Task: estimate the DFT-r2SCAN result for the (11-20) face of trigonal SrNi2F6 [P-31m] (film 10.4 angstroms in thickness).
Answer: highest spin magnetic moment among all atomic sites 1.754 Bohr magnetons